| Crystal | System | Functional | Remark | Result |
|---|---|---|---|---|
| gaseous [InF3]2 | name: indium trifluoride dimer | PBE0-D3(BJ)//ωB97X-D3(BJ) | not checked against measurements | first vertical ionization energy 13.23 eV; IE_ad (rearranged cation structure) 11.88 eV; electron affinity (vertical) 2.04 eV; adiabatic EA with rearrangement of the anion 3.01 eV; VDE of the anion after isomerisation 4.87 eV |
| gaseous B(OH) | name: hydroxoboron | r2SCAN-D4//ωB97X-D3(BJ) | not checked against measurements | first vertical ionization energy 9.57 eV; AIE 9.35 eV |
| gaseous Ti(NMe2)2(OH) | name: bis(dimethylamido)(hydroxo)titanium | B2GP-PLYP-D3(BJ)//ωB97X-D3(BJ) | not checked against measurements | first vertical ionization energy 5.90 eV; AIE 5.78 eV |
| gaseous TiFCl3 | name: trichlorofluorotitanium | B2GP-PLYP-D3(BJ)//ωB97X-D3(BJ) | - | first vertical ionization energy 11.83 eV |